DFT results

Si(111) with one H on each top Si atom, etch step (*Si)3SiH + H2(g) → (*Si)2SiH2 + *SiH (H2 breaking the Si-Si back bond), 1.15 nm² surface cell by HSE06-D3(BJ)//r2SCAN+rVV10 (remark: r2SCAN+rVV10 missed its lab check on barriers) => forward activation barrier starting from the adsorbed reactant 2.82 eV, relative energy of the transition state, with the separated reactants as zero 2.78 eV, reverse reaction barrier 1.97 eV